According to PBEsol ΔSCF on r2SCAN+rVV10 geometries, a C atom (bonded to 3 H and N; one of 3 alike) of intact adsorbed NMe3 on clean Ru(0001) surface (surface concentration Γ = 0.99 nm⁻²) (remark: not checked against measurements) has a core-level C 1s binding-energy shift (relative to C bonded to 3 H and N in gaseous NMe3, after adding the adsorbate-free surface's work function) of -0.72 eV. At the DFT (LDA) level, wurtzite AlN with Ca on 16.7% of the cation sites and Si on 16.7% of the cation sites ((0001) film at +1% biaxial strain, one quasi-random Al32Ca8Si8N48 cell) (remark: the same calculation in r2SCAN+rVV10 missed its lab check) shows a kt² of 7.9 %. At the transition-state theory on r2SCAN+rVV10 level, a single Ru adatom on monolayer MoS2 under 3% of biaxial tension (remark: this method missed its lab check on barriers) shows a jump rate per path along the easiest diffusion direction at 25 °C of 0.21 s⁻¹, a jump rate per path along the easiest diffusion direction at 100 °C of 100 s⁻¹, a jump rate per path along the easiest diffusion direction at 250 °C of 120000 s⁻¹ and a jump rate per path along the easiest diffusion direction at 400 °C of 6e+06 s⁻¹. According to B2GP-PLYP-D3(BJ)//ωB97X-D3(BJ), the gas-phase dissociation Sn(NH2)4 → Sn(NH2)3 + NH2 (remark: not checked against measurements) has a D_0 of 3.09 eV. According to DD-PBE0 on HSE06 geometries, the vacancy-vacancy pair (V<sub>O</sub>–V<sub>Al</sub>) in theta-alumina (charge +2, spin 3/2, on the Al site with 4 O at a mean 1.77 Å and the O site with 3 Al at a mean 1.83 Å, about Cs symmetry, nucleus: Al with 6 O at 1.85 to 1.93 Å, part of the defect, 3.52 Å from the atom with the most spin) (remark: the ground state is unsure) has a quadrupole coupling constant C<sub>Q</sub>(²⁷Al) of -6.87 MHz and a Voronoi atomic spin population ρ of -0.023 electrons. According to CCSD(T)//PBE0-D3(BJ), the gas-phase reaction GaMe2(NEt2) → GaMe(NEt2) + Me (remark: not checked against measurements) has a ΔH<sub>diss</sub>(298 K) of the bond of 324.6 kJ/mol. According to HSE06 ΔSCF on r2SCAN geometries, Mg incorporated on the Ga sublattice (Mg<sub>Ga</sub>) in gallium nitride (charge -1, atom: Ga with 4 N at 1.91 to 1.96 Å, 3.2 Å from the defect) (remark: such values missed their lab check, which had only other elements) has a ΔBE(Ga 2p) vs. defect-free bulk of -0.49 eV. At the DFT-r2SCAN level, an O atom (bonded to 1 Ga and 2 Zn at 1.82 to 1.95 Å) in non-crystalline In–Ga–Zn oxide with [In]:[Ga]:[Zn] = 2:1:2 (pristine, quenched model 2) (remark: such values missed their lab check; a learned potential made the glass) shows a nuclear quadrupole coupling constant C_Q of ¹⁷O of 4.89 MHz and an asymmetry parameter of the nuclear quadrupole interaction of 0.53. According to DFT-r2SCAN, F_O in amorphous In-Ga oxide (In:Ga = 1:1) (defect charge +1, fluoride anion with Ga–F and In–F bonds of 1.94 and 2.16 Å, respectively) (remark: a learned potential made the glass) has a highest harmonic wavenumber of the defect with the host atoms frozen of 466 cm⁻¹ and a q<sub>Bader</sub> of that F of -0.81 e. According to harmonic transition-state theory on r2SCAN+rVV10//rev-vdW-DF2, the reaction CH3CHCHN(CH2)CH2* → CH2CHCHN(CH2)CH2* + H* on Si-terminated NiSi2(111) (remark: the same calculation in rev-vdW-DF2 missed its lab check on barriers) has a log10 of the rate constant of the forward reaction in s⁻¹ at 200 °C of 0.7, a log10 of the rate constant of the forward reaction in s⁻¹ at 300 °C of 2.9, a log10 of the rate constant of the forward reaction in s⁻¹ at 400 °C of 4.4 and a lg(k<sub>rev</sub>/s⁻¹) at 300 °C, site-normalised, unit coverages of 7.4. According to ωB97M-V/SMD//B3LYP-D4, the first transition state in the aqueous cleavage of the Si-N bond of Si(NH2)2F-NHSiH3 (a cluster model of silicon nitride) by water (helped by NH3) (3 further explicit waters, etchant at 1 mol/L, associative path; at this point: Si-O forms and H transfer) has a Wiberg bond index of the Si–N bond to the leaving group of 0.77, an IAO charge on the central Si atom of 1.82 e, a q<sub>IAO</sub>(leaving N) of -1.19 e and a Wiberg bond index of the forming Si–O bond of 0.17. At the scalar-relativistic r2SCAN level, the Be–Mg pair (neutral atoms, isolated) (unrestricted formalism, lowest electronic state obtained) shows an expectation value of S² at a separation of 0.6 Å of 2.01, an expectation value of S² at a separation of 0.7 Å of 2.06, an expectation value of S² at a separation of 0.8 Å of 2.12, an expectation value of S² at a separation of 0.9 Å of 2.17, an expectation value of S² at a separation of 1 Å of 2.20 and an expectation value of S² at a separation of 1.1 Å of 2.20. At the PBEsol on r2SCAN geometries level, Al migration by the vacancy mechanism in Nb2N (space group P-31m) (on Nb's site, paired with a vacancy of Nb, rich limits set by the pure elements or spontaneous vacancies, ignoring other compounds) (remark: the same calculation in r2SCAN missed its lab check; diffusion in real samples may be far faster) shows an E<sub>a</sub> for diffusion, equilibrium c<sub>v</sub>, Nb-rich of 6.18 eV and an E<sub>a</sub> for diffusion, equilibrium c<sub>v</sub>, N-rich of 4.57 eV. According to ωB97M-V//ωB97X-D3(BJ), gaseous Ru(iPrCp) (name: (isopropylcyclopentadienyl)ruthenium) (remark: a ground state's spin is unsure) has an anion relaxation energy (E<sub>relaxed</sub> − E<sub>neutral</sub> geometry) of -0.03 eV. According to HSE06-D3(BJ)//r2SCAN+rVV10, trimethylaluminium adsorbed on Cu<sub>2</sub>O(100) with 5.6×10¹⁴ cm⁻² bridging OH (copper native oxide model) (supercell area of 1.43 nm²) (remark: not checked against measurements) has an adsorption energy of the intact molecule, negative when bound of -1.50 eV. At the DFT-HSE06 level, P on Se's site in free-standing monolayer 2H-WSe2 (remark: such sites, shapes and spins missed their lab check) shows a total spin magnetisation (q = 0) of 1 μB, a nearest-neighbour P–W distance in charge state 0 of 2.37 Å, a net Bader charge of P in the 0 charge state of -0.56 e, a total spin magnetisation (q = -1) of 0.0 μB, a nearest-neighbour P–W distance in charge state -1 of 2.44 Å and a net Bader charge of P in the -1 charge state of -0.63 e. At the DFT-r2SCAN level, S at the Ir(111)/TaN(0001) coincidence interface with Ta-terminated WC-type TaN (substituting at the most open Ir lattice site, areal density one solute per 1.02 nm², 16:13 cell matching, rotation angle 13.9°, TaN in-plane strains of 2.7% and 2.7%) (remark: not checked against measurements; an idealized interface, with no sites tried inside the TaN) shows a segregation energy relative to a substitutional site in bulk Ir (negative = favorable segregation) of -0.96 eV. At the LC-ωPBE-D3(BJ)/SMD//B3LYP-D4 level, aqueous-phase Ge–O bond scission by HF + H<sub>3</sub>O⁺ in the GeO<sub>2</sub> model cluster Ge(OH)<sub>2</sub>F-OGe(OH)<sub>3</sub> (associative mechanism, 3 additional explicit waters, preformed etchant complex at 1 mol/L) (remark: this method missed its lab check; no saddle was found, so a constrained structure stands in for it) shows a TS3 free energy vs. free reactants (Ge-O bond rupture, 25 °C) of 28.8 kJ/mol. According to DFT-PBEsol, Mn incorporated on the Si sublattice (Mn<sub>Si</sub>) in 4H-silicon carbide (space group P6<sub>3</sub>mc) (4H, Si(k) site, charge state +1, 2 unpaired electrons) (remark: from a small supercell, whose images affect the defect strongly) has an on-site force constant of Mn along the softest direction of 20.5 eV/Å², an intermediate principal on-site spring constant k<sub>mid</sub> of manganese of 22.6 eV/Å² and a maximum principal value of the onsite force-constant tensor Φ<sub>ii</sub> of the manganese atom of 22.6 eV/Å². At the a collision-limit estimate on ωB97M-V//PBE0-D3(BJ) with Lindemann falloff level, the gas-phase reaction ZrI4 → ZrI3 + I (remark: not checked against measurements) shows a log10 of an upper bound on the rate constant in s⁻¹ at 300 °C, in 100 Pa of N<sub>2</sub> of -11.6. At the rev-vdW-DF2//r2SCAN+rVV10 level, the removal of one surface atom as H2O(g) on hydroxylated MgO(111), with 13.1 bridging OH per nm², after adsorbing 8.7 HF per nm² (0.92 nm² cell) (remark: not checked against measurements; a rebuilt layer, which a real surface needn't reach; an upper bound) shows a removal energy of the most easily removed site found, with surface species providing any ligands of 0.99 eV. At the r2SCAN-D4//ωB97X-D3(BJ) level, the gas-phase ion-pair formation e⁻ + Mo(EtCp)(CO)2(NO) → Mo(EtCp)(CO)(NO)⁻ + CO⁺ + e⁻ (remark: not checked against measurements) shows a thermochemical onset at 0 K of 14.75 eV. According to CCSD(T)//ωB97X-D3(BJ), the gas-phase ion-pair formation e⁻ + SiHEt2 → SiHEt⁻ + C2H5⁺ + e⁻ (remark: not checked against measurements) has a thermochemical onset at 0 K of 9.84 eV. According to r2SCAN-D4//ωB97X-D3(BJ), the electron-induced dipolar dissociation of gaseous MoH(CO)2 into H⁻ and Mo(CO)2⁺ (remark: not checked against measurements) has a thermochemical onset at 0 K of 9.43 eV.